Calculated properties

formula & case & theory & minimum intra-cluster Ni-Ni bond length [Å] & nearest-neighbour distance to surface S [Å] & Bader charge transfer from the cluster to the support (positive when the cluster loses electrons) [e] & cluster net spin magnetic moment from Hirshfeld analysis [Bohr magnetons] & cluster–support adhesion energy, E$_{adh}$ (gas-phase cluster fixed in the adsorbed geometry as reference, positive for binding) [eV] \\
\hline
Ni3 on S-deficient monolayer MoS$_{2}$ (freestanding, one S vacancy per 16 top S sites) & lowest flat-lying form & r2SCAN+rVV10 & 2.35 & 2.17 & 0.27 & 0.0 & 7.19 \\